Computed values

compound; case; theory; remark; log₁₀ D_q (cm² s⁻¹), q = +2, at 100 °C; log₁₀ D_q (cm² s⁻¹), q = +2, at 200 °C; log₁₀ D_q (cm² s⁻¹), q = +2, at 300 °C; log₁₀ D_q (cm² s⁻¹), q = +2, at 400 °C
low-density amorphous InGaZnO4 (5.53 g/cm³) with an O vacancy; 168-atom sample no. 8; HISS + transition-state theory with r2SCAN prefactors; "a learned potential made the glass; not checked against measurements"; -21.6; -17.5; -14.8; -13.0